Computed values

crystal; symmetry; theory; highest piezoelectric coupling k² for thickness-longitudinal vibration [%]; piezoelectric charge coefficient d33 along the direction of its maximum [pC/N]; piezoelectric coefficient e33 along the direction of its maximum [C/m2]; largest thin-film transverse piezoelectric coefficient e31,f [C/m2]; maximum piezoelectric voltage constant g33 [mV m/N]; (e31,f²/ε)_max [GPa]
sodium barium aluminum hydride (NaBaAlH6); F-43m; DFT-r2SCAN; 2.6; 11.3; 0.43; 0.43; 88.8; 1.5
Li3VO4 (lithium orthovanadate); P-43m; DFT-r2SCAN; 2.0; 3.9; 0.40; 0.35; 65.6; 2.1